Simulation summary

| crystal | space group | case | functional | 1D anharmonic fundamental frequency along this mode [cm-1] | ν$_{anh}$(0→2) [cm-1] | ν$_{anh}$(0→1) with D replacing H [cm-1] | hydrogen-to-deuterium ratio of anharmonic vibrational wavenumbers | relative anharmonic correction to the harmonic frequency [%] |
|---|---|---|---|---|---|---|---|---|
| h-BN | P63/mmc | Be on B's site next to interstitial H, at the measured lattice, charge 0, Cs symmetry, local vibrational mode: the only one, mainly a stretch of N-H | r²SCAN | 3133 | 6090 | 2320 | 1.350 | -5.1 |
| rutile GeO$_2$ | P4$_2$/mnm, #136 | ($\mathrm{H_{i}}$ + $\mathrm{V_{Ge}}$) complex, charge -3, Cs symmetry, local vibrational mode: the highest of 2, mainly a stretch of O-H | r²SCAN | 3152 | 6067 | 2341 | 1.346 | -6.5 |
| MgO | Fm-3m, #225 | ($\mathrm{H_{i}}$ + $\mathrm{N_{O}}$) complex, charge +1, Cs but nearly C3v symmetry, local vibrational mode: the highest of 3, mainly a stretch of N-H | r²SCAN | 3122 | 6048 | 2321 | 1.345 | -5.7 |